compound, case, functional, remark, ⁶⁷Zn quadrupole coupling C_Q (eQV_zz/h) [MHz]
amorphous InGaZnO4 of low density (5.24 g/cm³), "Zn atom (bonded to 5 O at 1.97 to 2.27 Å), defect-free, quenched sample 2", LAK on r2SCAN geometries, such values missed their lab check; a learned potential made the glass, 35.5